Computed values

compound; space group; case; method; result
MnAl₂GeO₆; No. 146; -; r2SCAN+U; crystallographic density Dx 4.95 g/cm³
Na₃Nb₃MoTe₈; No. 194; -; r2SCAN+rVV10; calculated Kane energy parameter of the lowest vertical band-to-band transition 0.00 eV
VWC; No. 18; spin-orbit: if heavy; Ziman's formula (on r2SCAN's electron-phonon coupling, with PBEsol's spin-orbit correction); d ln ρe-ph/dT at T = 300 K (r2SCAN, SOC-corrected where applicable) 0.407 % per K
Ni₄Nb₂O₉; No. 165; -; r2SCAN+U; formation energy from the elements -2.1 eV per atom